DFT results

Q: What does PET-OMat-S (machine-learned potential) give for cubic AlTe in No. 225?
A: The longitudinal sound speed in the polycrystalline material is 4.214 km/s, the speed of sound (shear waves, polycrystal) is 2.368 km/s and the θ<sub>D</sub> from the mean sound velocity is 267.8 K.

Task: estimate the MACE-MPA-0 (machine-learned potential) result for cubic NbWMo<sub>2</sub> in No. 216.
Answer: longitudinal sound speed in the polycrystalline material 6.203 km/s, speed of sound (shear waves, polycrystal) 3.032 km/s and θ<sub>D</sub> from the mean sound velocity 399.3 K

Q: What does DFT (PBEsol) give for monoclinic MgZn<sub>2</sub>HgSe<sub>2</sub>Te<sub>2</sub> in No. 6?
A: The longitudinal sound speed in the polycrystalline material is 3.558 km/s, the speed of sound (shear waves, polycrystal) is 1.781 km/s and the θ<sub>D</sub> from the mean sound velocity is 196.5 K.

Q: What does DFT (PBEsol) give for monoclinic Li<sub>2</sub>AlPt<sub>3</sub>Pd<sub>6</sub> in No. 12?
A: The longitudinal sound speed in the polycrystalline material is 4.573 km/s, the speed of sound (shear waves, polycrystal) is 2.212 km/s and the θ<sub>D</sub> from the mean sound velocity is 306.5 K.

Task: estimate the DFT (r2SCAN) result for RbCo3O6 in C2/m.
Answer: longitudinal sound speed in the polycrystalline material 4.989 km/s, speed of sound (shear waves, polycrystal) 2.480 km/s and θ<sub>D</sub> from the mean sound velocity 348.2 K

Q: What does DFT (PBEsol) give for Ta4Mn5NbNi2 in C2/m?
A: The longitudinal sound speed in the polycrystalline material is 5.607 km/s, the speed of sound (shear waves, polycrystal) is 2.898 km/s and the θ<sub>D</sub> from the mean sound velocity is 408.1 K.

Task: estimate the DFT (PBEsol) result for tetragonal Hf<sub>2</sub>Zr<sub>2</sub>PtAu<sub>3</sub> in No. 107.
Answer: longitudinal sound speed in the polycrystalline material 4.092 km/s, speed of sound (shear waves, polycrystal) 2.154 km/s and θ<sub>D</sub> from the mean sound velocity 269.5 K

Task: estimate the DFT (PBEsol) result for B5P2AsSb2 in Imm2.
Answer: longitudinal sound speed in the polycrystalline material 7.535 km/s, speed of sound (shear waves, polycrystal) 4.774 km/s and θ<sub>D</sub> from the mean sound velocity 644.6 K

Task: estimate the DFT (PBEsol) result for Sc2FeC2 in C2/m.
Answer: longitudinal sound speed in the polycrystalline material 7.373 km/s, speed of sound (shear waves, polycrystal) 4.090 km/s and θ<sub>D</sub> from the mean sound velocity 582.6 K

Task: estimate the DFT (PBEsol) result for orthorhombic W<sub>2</sub>Ru<sub>2</sub>Cu<sub>3</sub>Ni in No. 69.
Answer: longitudinal sound speed in the polycrystalline material 5.139 km/s, speed of sound (shear waves, polycrystal) 2.275 km/s and θ<sub>D</sub> from the mean sound velocity 326.4 K

Q: What does DFT (r2SCAN) give for orthorhombic Fe<sub>3</sub>InSn<sub>2</sub> in No. 65 (remark: not the ground state)?
A: The longitudinal sound speed in the polycrystalline material is 4.627 km/s, the speed of sound (shear waves, polycrystal) is 2.724 km/s and the θ<sub>D</sub> from the mean sound velocity is 342.0 K.

Task: estimate the DFT (PBEsol) result for CoNiB2 in Pmc21.
Answer: longitudinal sound speed in the polycrystalline material 8.036 km/s, speed of sound (shear waves, polycrystal) 4.240 km/s and θ<sub>D</sub> from the mean sound velocity 714.6 K